Calculated properties

Task: estimate the DFT-PBEsol result for AlSi2P (space group R3m).
Answer: density 2.32 g/cm³ and energy above competing phases 71 meV/atom

Q: What does DFT-PBEsol give for BeNiSi (space group Pnma)?
A: The density is 5.21 g/cm³, the energy above competing phases is 62 meV/atom and the states at Fermi level is 0.16 per eV per atom.